First-principles data

Within DFT (r2SCAN), an O atom (bonded to 3 In and 1 Zn; 2.27 Å from the defect) at an O vacancy (charge +2; the missing O was bonded to 2 In, 1 Ga and 1 Zn; nearest metals Ga at 2.0 Å, Zn at 2.0 Å, In at 2.2 Å, In at 2.7 Å and In at 2.8 Å) in amorphous InGaZnO4 of low density (5.53 g/cm³) (remark: such values missed their lab check; a learned potential made the glass) is found to have an electric quadrupole coupling constant C_Q of the O-17 nucleus of 2.21 MHz and an electric-field-gradient (EFG) asymmetry η of 0.61.